First-principles data

Formula, Space group, Case, Method, Remark, Result
GaNb4S8, R3m, (02-21) surface, r²SCAN, -, surface formation energy 0.6 J/m2
Tl2WO6, P-1, -, HSE, -, calculated electronic band gap 2.3 eV
Hf3Au4Sn4, Cm, -, r²SCAN, -, heat of formation -0.4 eV/atom
K8Ag8Mg8HfSn7O32, P1, (101) surface, r²SCAN+rVV10, may be polar, surface formation energy 1.1 J/m2